Calculated properties

With r²SCAN, we obtain for ZnNi7 (Fm-3m, no. 225) a magnetic moment of 0.54 μB per atom.